Q: What does r²SCAN give for cubic GaAgCuSc (F4̄3m)?
A: The nearest-neighbour Cu–Ga distance is 2.75 Å, the nearest-neighbour Sc–Ag distance is 2.75 Å and the nearest-neighbour Sc–Cu distance is 2.75 Å.

Q: What does r²SCAN give for hexagonal AlAuNb₄C₂ (P6̄m2)?
A: The elastic shear modulus is 103 GPa, the tensile modulus is 263 GPa, the Poisson's ratio (μ) is 0.28, the ρ_calc is 8.69 g/cm³, the bulk modulus is 196 GPa and the A_U is 0.05.

Task: estimate the r²SCAN result for hexagonal SnCuGd (P6₃mc) (remark: metallic, and in good metals electrons carry most of the heat).
Answer: K/μ 1.50, speed of longitudinal sound waves 4.24 km s⁻¹, transverse wave speed c_T 2.52 km s⁻¹, average sound speed v_avg 2.79 km s⁻¹, characteristic Debye temperature Θ 297 K and amorphous limit of the lattice thermal conductivity 0.66 W/m·K

Task: estimate the r2SCAN+rVV10 result for tetragonal TlCsSeO₄ (I4̄).
Answer: electron effective mass 2.10 m_0

Task: estimate the r2SCAN+rVV10 result for LiMgBr3 (C2/m).
Answer: hole effective mass along a direction 6° from [101] 1.1 m_0, hole effective mass along a direction 6° from [101̄] 1.8 m_0 and m_h* (∥ b) 4.0 m_0

Q: What does r²SCAN give for tetragonal Mn₃WV₄ (P4/mmm)?
A: The (ρλ)_max (worst transport axis) is 263 ×10⁻¹⁶ Ω m².

Task: estimate the r²SCAN result for tetragonal Au₂Y (I4/mmm).
Answer: average volume per atom 20.9 Å^3/atom

Task: estimate the r²SCAN result for rhombohedral Zn₂Rh₃Si₂ (R3̄m).
Answer: L* (CIELAB colour) 79, CIELAB red-green coordinate a* -6, yellowness (b*) 6 and colour coordinate C* (CIELAB) 9

Q: What does r²SCAN give for tetragonal Pt₁₂PdRh₃ (P4/mmm)?
A: The average volume per atom is 15.0 Å^3/atom.

Task: estimate the r2SCAN shifted to the HSE06 gap result for tetragonal La₄SrON₄ (I4/m).
Answer: refractive index for 589 nm light polarised normal to the c axis 2.74 and refractive index along the c axis at 589 nm 2.89

Q: What does r2SCAN+rVV10 give for C8H8AgF3N4O3S (P-1)?
A: The m_e* at 5° from a is 7.5 m_0.

Task: estimate the r2SCAN+rVV10 shifted to the HSE06 gap result for orthorhombic SnSr₃Br₈ (C222).
Answer: long-wavelength refractive index 1.82, ε_∞ 3.30, refractive index at 589 nm 1.87, long-wavelength birefringence 0.031, Δn at 589 nm 0.035 and Abbe number 20

Task: estimate the r²SCAN result for orthorhombic Al₂Mg₅Sr (Immm).
Answer: nearest-neighbour Mg–Al distance 2.79 Å and nearest-neighbour Sr–Al distance 3.42 Å

Task: estimate the r2SCAN+U shifted to the HSE06 gap result for trigonal USrCsBr₆ (P3̄1c).
Answer: long-wavelength refractive index 1.67, ε_∞ 2.78, refractive index at 589 nm 1.70, long-wavelength birefringence 0.013, Δn at 589 nm 0.015 and Abbe number 23

Q: What does r2SCAN + spin-orbit coupling give for C10H8B2N4F4 (C2/m)?
A: The valence-band spin splitting is 0.00 meV, the valence-band spin-splitting coefficient α is 0.00 eV Å, the magnitude of the conduction-band spin splitting is 0.00 meV and the coefficient α of the linear-in-k spin splitting in the conduction band is 0.00 eV Å.

Task: estimate the r²SCAN result for Ba2RhIrN2 (Pmmm).
Answer: nearest-neighbour Ir–N distance 1.88 Å, nearest-neighbour Rh–N distance 1.91 Å and nearest-neighbour Ba–N distance 2.85 Å

Task: estimate the r²SCAN result for orthorhombic TaSrO₃ (Pnma).
Answer: ε_2^inter(0.5 eV) 0.90, ε_2^inter(0.75 eV) 0.28, ε_2^inter(1 eV) 0.12, ε_2^inter(1.25 eV) 0.07, ε_2^inter(1.5 eV) 0.06 and ε_2^inter(2 eV) 0.11

Task: estimate the r²SCAN result for monoclinic Ta₂CaSr₃O₉ (P2₁/c).
Answer: nearest-neighbour Ta–O distance 1.91 Å, nearest-neighbour Ca–O distance 2.26 Å and nearest-neighbour Sr–O distance 2.47 Å

Task: estimate the r2SCAN+U result for wolframite-type MoMnO₄.
Answer: K/μ 3.23, speed of longitudinal sound waves 5.92 km s⁻¹, transverse wave speed c_T 2.77 km s⁻¹, average sound speed v_avg 3.12 km s⁻¹, characteristic Debye temperature Θ 412 K and amorphous limit of the lattice thermal conductivity 1.3 W/m·K

Task: estimate the r2SCAN+rVV10 result for tetragonal La₂CaAs₂ (P4/mbm).
Answer: elastic stiffness constant C11 110 GPa, elastic stiffness constant C12 35.4 GPa, elastic stiffness constant C13 36.0 GPa, elastic stiffness constant C33 128 GPa, elastic stiffness constant C44 39.4 GPa and elastic stiffness constant C66 43.4 GPa

Task: estimate the r²SCAN result for tetragonal SnAg₃Y₄ (I4/mmm).
Answer: average volume per atom 24.6 Å^3/atom

Q: What does r2SCAN + spin-orbit coupling give for cubic RuMnZr₂ (Fm3̄m)?
A: The orbital moment μ_L of Zr for spins parallel to the a axis is -0.014 Bohr magnetons, the orbital moment μ_L of Mn for spins parallel to the a axis is 0.005 Bohr magnetons and the orbital moment μ_L of Ru for spins parallel to the a axis is 0.018 Bohr magnetons.

Q: What does r²SCAN give for FeCo3 (I4/mmm)?
A: The ε_2^inter(3 eV) is 15 and the ε_2^inter(5 eV) is 4.8.

Q: What does r²SCAN give for tetragonal Al₁₆Rh₃Sc₄ (P4/mmm)?
A: The partial DOS of Sc 3d states at E_F per eV and Sc atom is 0.47, the partial DOS of Rh 4d states at E_F per eV and Rh atom is 0.24 and the partial DOS of Al 3p states at E_F per eV and Al atom is 0.18.

Q: What does r2SCAN+rVV10 shifted to the HSE06 gap give for triclinic C₁₃H₁₈N₄O₂S (P1̄)?
A: The long-wavelength refractive index is 1.73, the ε_∞ is 3.01, the refractive index at 589 nm is 1.78, the long-wavelength birefringence is 0.138, the Δn at 589 nm is 0.152 and the Abbe number is 23.

Q: What does r2SCAN shifted to the HSE06 gap give for LiSc(CO3)2 (R-3)?
A: The long-wavelength refractive index is 1.72, the ε_∞ is 2.96, the refractive index at 589 nm is 1.74, the long-wavelength birefringence is 0.199, the Δn at 589 nm is 0.209 and the Abbe number is 53.

Task: estimate the r²SCAN result for hexagonal Ni₂SrGe (P6₃/mmc).
Answer: mean atoms-in-molecules (AIM) basin volume for Sr 20.3 Å^3, mean atoms-in-molecules (AIM) basin volume for Ni 17.0 Å^3 and mean atoms-in-molecules (AIM) basin volume for Ge 21.8 Å^3

Q: What does r²SCAN give for monoclinic ScMnY₂S₆ (P2₁/c)?
A: The bulk modulus K is 80 GPa.

Task: estimate the r²SCAN result for ZrRh2Ir (P4/mmm).
Answer: ε_2^inter(0.5 eV) 24, ε_2^inter(0.75 eV) 34, ε_2^inter(1 eV) 55, ε_2^inter(1.25 eV) 49, ε_2^inter(1.5 eV) 35 and ε_2^inter(2 eV) 23

Q: What does r2SCAN+rVV10 give for orthorhombic NiNb₂Te₅ (Cmcm)?
A: The V_zz at the Ni nucleus is -3.79 ×10²¹ V/m², the Ni-site field-gradient asymmetry parameter is 0.40, the Ni NQCC (absolute value) is 14.8 MHz, the highest nuclear quadrupole resonance frequency of nickel is 7.61 MHz, the V_zz at the Nb nucleus is -4.44 ×10²¹ V/m² and the Nb-site field-gradient asymmetry parameter is 0.33.

Q: What does r²SCAN give for trigonal Sn₇CuZr₁₀ (P3̄1m)?
A: The avg. Im ε_inter for λ from 800 to 2500 nm is 29.

Q: What does r2SCAN+rVV10 give for monoclinic LaC (C2/m)?
A: The ε_2^inter(0.5 eV) is 26, the ε_2^inter(0.75 eV) is 26, the ε_2^inter(1 eV) is 26, the ε_2^inter(1.25 eV) is 19, the ε_2^inter(1.5 eV) is 13 and the ε_2^inter(2 eV) is 7.3.